Computed values

We ran DFT-LDA on K2SnH5F (I4mm, no. 107) and found that its ΔH_f is -0.61 eV atom⁻¹.
When Ca3FeRuO8 (R3m, no. 160) is calculated with DFT (PBEsol), the ΔH_f is -1.90 eV atom⁻¹.
When Mg4Au3Ga (R-3m) is calculated with MS-PBEl, the ΔH_f is -0.55 eV atom⁻¹.
When Pd5In2 (Cccm, no. 66) is calculated with r2SCAN meta-GGA, the ΔH_f is -0.49 eV atom⁻¹.
When VSn2PtS8 (P-3m1, no. 164) (spins ferromagnetic) is calculated with r2SCAN+rVV10, the ΔH_f is -0.65 eV atom⁻¹.
When BiInTe3 (R3m, no. 160) is calculated with SCAN+rVV10, the ΔH_f is -0.21 eV atom⁻¹.
We ran r2SCAN meta-GGA on LaPt4ZnGa2 (R-3m, no. 166) and found that its ΔH_f is -0.87 eV atom⁻¹.
When GeSSe (P63mc, no. 186) is calculated with rev-vdW-DF2, the ΔH_f is -0.21 eV atom⁻¹.
When NbW3S4Se4 (Imm2) is calculated with HSE06+D3(BJ), the ΔH_f is -0.88 eV atom⁻¹.
We ran SCAN on InGa3Sb3As (R3m, no. 160) (remark: doubtful: it includes the strain energy of another functional's geometry) and found that its ΔH_f is -0.19 eV atom⁻¹.
We ran HSE06 hybrid DFT on LaCuAuGe2 (I-4m2, no. 119) and found that its ΔH_f is -0.65 eV atom⁻¹.
When CdCu6In (P-6m2) is calculated with r2SCAN meta-GGA, the ΔH_f is 0.02 eV atom⁻¹.
We ran HSE06 hybrid DFT on CsNa2Bi (Fm-3m, no. 225) and found that its ΔH_f is -0.40 eV atom⁻¹.
When Hf4AuCuC2 (P-6m2, no. 187) is calculated with DFT (PBEsol), the ΔH_f is -0.62 eV atom⁻¹.
When PbHSeBr (P63mc) is calculated with DFT (PBEsol), the ΔH_f is -0.47 eV atom⁻¹.
We ran DFT (PBEsol) on MgAgCl3 (R-3, no. 148) and found that its ΔH_f is -1.31 eV atom⁻¹.